Formula & Symmetry & Theory & Remark & Result \\
\hline
scandium iridium oxide (Sc2Ir2O7) & Fd-3m, cubic & r2SCAN & - & absorption of a small sphere in water (400 to 700 nm) 0.86 μm²/μm³; absorption of a small sphere in water (700 to 1350 nm) 10 μm²/μm³ \\
Pd6Ge2P & P-62m, hexagonal & r2SCAN & - & mean interband ε2 from 800 to 2500 nm 26 \\
lanthanum tin nitride (La7Sn3N2) & Cmmm, orthorhombic & r2SCAN & - & reflectance (450 nm) 45 %; reflectance (550 nm) 46 %; reflectance (633 nm) 47 %; reflectance (650 nm) 47 % \\
Ba2Pb2Cu2TaO8Cl & P4/mmm & r2SCAN & - & nearest neighbours (Ta–O) 1.96 Å; nearest neighbours (Cu–O) 1.99 Å; nearest neighbours (Pb–O) 2.45 Å; nearest neighbours (Ba–O) 2.83 Å; nearest neighbours (Pb–Cl) 3.37 Å \\
manganese ruthenium silicide (MnRu6Si5) & Cmmm, orthorhombic & r2SCAN & - & formation energy -0.63 eV/atom \\
Np-Rh compound NpRh3 & Pm-3m, cubic & r2SCAN & - & mean Bader basin volume (Np) 16.6 Å³; mean Bader basin volume (Rh) 16.1 Å³ \\
C18H16FNO & P21, monoclinic & r2SCAN+rVV10 & - & theoretical band gap 3.35 eV \\
NaLiZn2Cl6 & C2/c & r2SCAN+rVV10 shifted to the HSE06 gap & - & refractive index at 589 nm (at 23° from a) 1.72; refractive index at 589 nm (along b) 1.73; refractive index at 589 nm (at 33° from c) 1.73 \\
C10H16BrN2S4Sb & P-1, triclinic & r2SCAN+rVV10 & - & field gradient Vzz (Sb) -18.0 ×10²¹ V/m²; field gradient's asymmetry (Sb) 0.11; quadrupole coupling size (Sb) 236 MHz; highest NQR line (Sb) 70.7 MHz; field gradient Vzz (Br) 23.8 ×10²¹ V/m²; field gradient's asymmetry (Br) 0.06 \\
C8H5BF3IO4 & P-1 & r2SCAN+rVV10 & - & quadrupole coupling size (I) 2430 MHz; highest NQR line (I) 659 MHz \\
Zn-Sn compound Zn3Sn & P-1, triclinic & r2SCAN & - & nearest neighbours (Zn–Zn) 2.53 Å; nearest neighbours (Zn–Sn) 2.78 Å \\
Sr2Pd3Al5 & Ibam & r2SCAN & - & resistivity times mean free path along worst axis 28.8 ×10⁻¹⁶ Ω m² \\
Mn-Fe-Pd-Ga compound MnFePd4Ga2 & P4/mmm, tetragonal & r2SCAN & - & plasma frequency 5.94 eV; rms Fermi velocity 7.00 ×10⁵ m/s; resistivity times mean free path 11.0 ×10⁻¹⁶ Ω m²; lowest plasma frequency 5.58 eV; highest plasma frequency 6.11 eV; resistivity times mean free path along best axis 10.9 ×10⁻¹⁶ Ω m² \\
Sr-In-Sn compound Sr3In2Sn3 & Cmcm, orthorhombic & r2SCAN & metallic, and in good metals electrons carry most of the heat & bulk over shear modulus 2.31; longitudinal sound speed 3.22 km/s; transverse sound speed 1.69 km/s; mean sound speed 1.89 km/s; Debye temperature 177 K; minimum lattice thermal conductivity 0.37 W/(m K) \\
hafnium manganese phosphide (HfMnP) & Pnma, orthorhombic & r2SCAN & - & elastic constant (C44) 133 GPa; elastic constant (C55) 113 GPa; elastic constant (C66) 167 GPa \\
C9H7NS2 & P21/c, monoclinic & r2SCAN+rVV10 & - & field gradient Vzz (N) -4.88 ×10²¹ V/m²; field gradient's asymmetry (N) 0.54; quadrupole coupling size (N) 2.41 MHz; highest NQR line (N) 2.14 MHz \\